Simulation summary

NiCu2Al [#8], neutral copper-on-nickel antisite (CuNi), 36-atom host supercell
functional: r2SCAN
mean outward relaxation of the nearest neighbours around the defect: 0.016 Å
greatest distance moved by any host atom: 0.033 Å

Nb2RuPd5 [#55], neutral ruthenium vacancy defect (VRu), 32-atom host supercell
functional: r2SCAN
mean outward relaxation of the nearest neighbours around the defect: -0.027 Å
greatest distance moved by any host atom: 0.067 Å

Zn3Al [I4/mmm], neutral Zn vacancy (site 1 of 2), 32-atom cell
functional: r2SCAN
mean outward relaxation of the nearest neighbours around the defect: -0.044 Å
greatest distance moved by any host atom: 0.054 Å

Y2ScZr3N6 [#12], neutral nitrogen vacancy defect (VN) (site 2 of 2), 36-atom host supercell
functional: r2SCAN
mean outward relaxation of the nearest neighbours around the defect: 0.080 Å
greatest distance moved by any host atom: 0.121 Å

Y8GeP3S4 [R-3m], neutral S vacancy (site 1 of 2), 32-atom cell
functional: r2SCAN
mean outward relaxation of the nearest neighbours around the defect: 0.001 Å
greatest distance moved by any host atom: 0.026 Å

In12GaSn3 [#123], neutral indium vacancy defect (VIn) (site 5 of 5), 32-atom host supercell
functional: r2SCAN
mean outward relaxation of the nearest neighbours around the defect: -0.121 Å
greatest distance moved by any host atom: 0.396 Å

Ba4Zn3 [#166], neutral barium vacancy defect (VBa) (7-fold site), 28-atom host supercell
functional: r2SCAN
mean outward relaxation of the nearest neighbours around the defect: 0.213 Å
greatest distance moved by any host atom: 0.432 Å

Pb3SnS2Se2 [#65], neutral lead vacancy defect (VPb) (next to 2 S and 4 Se), 32-atom host supercell
functional: r2SCAN
mean outward relaxation of the nearest neighbours around the defect: 0.140 Å
greatest distance moved by any host atom: 0.448 Å

Ga2AlNP2 [Cm], neutral Al-on-P antisite (site 2 of 4), 36-atom cell
functional: r2SCAN
mean outward relaxation of the nearest neighbours around the defect: 0.109 Å
greatest distance moved by any host atom: 0.172 Å

Rh2AgGa2 [P4/mbm], neutral Ga vacancy, 30-atom cell
functional: r2SCAN
mean outward relaxation of the nearest neighbours around the defect: -0.056 Å
greatest distance moved by any host atom: 0.159 Å

LaPd8Cu4 [#12], neutral palladium-on-copper antisite (PdCu), 26-atom host supercell
functional: r2SCAN
mean outward relaxation of the nearest neighbours around the defect: 0.043 Å
greatest distance moved by any host atom: 0.057 Å

Au3Ag5In4 [P3m1], neutral Au-on-Ag antisite (next to 6 Ag and 6 In), 48-atom cell
functional: r2SCAN
mean outward relaxation of the nearest neighbours around the defect: -0.013 Å
greatest distance moved by any host atom: 0.055 Å

bismuth(III) sulfide [#2], neutral sulfur vacancy defect (VS) (5-fold site), 30-atom host supercell
functional: r2SCAN
mean outward relaxation of the nearest neighbours around the defect: -0.061 Å
greatest distance moved by any host atom: 0.398 Å

ordered Sb2Se0.5Te2.5 [#44], neutral antimony vacancy defect (VSb) (site 2 of 4), 30-atom host supercell
functional: r2SCAN
mean outward relaxation of the nearest neighbours around the defect: 0.018 Å
greatest distance moved by any host atom: 0.249 Å

La6CuSe5 [#12], neutral lanthanum vacancy defect (VLa) (site 2 of 2), 36-atom host supercell
functional: r2SCAN
mean outward relaxation of the nearest neighbours around the defect: 0.048 Å
greatest distance moved by any host atom: 0.239 Å

K3NiO2 [#136], neutral potassium vacancy defect (VK) (12-fold site), 24-atom host supercell
functional: r2SCAN
mean outward relaxation of the nearest neighbours around the defect: 0.041 Å
greatest distance moved by any host atom: 0.199 Å